DFT results

| Compound | Symmetry | System | Theory | Result |
|---|---|---|---|---|
| Cd3PbS3Se | R3m, no. 160 | at 2 GPa | HSE06 | unit cell dimension a 4.197 Å; c-axis lattice parameter 43.50 Å; mass per unit volume 5.403 g cm⁻³; mean nearest-neighbour distance 2.575 Å; minimum first-shell distance around Cd 2.531 Å; distance from cadmium to the furthest atom in its first coordination sphere 2.613 Å |
| GaFe2C | P-6m2, no. 187 | (10-10) in-plane biaxial strain of -3%, no out-of-plane cell relaxation | PET-OMat-S (machine-learned potential) | strain energy per atom 25.35 meV atom⁻¹; mean in-plane stress σ∥ (positive = tensile) -13.72 GPa |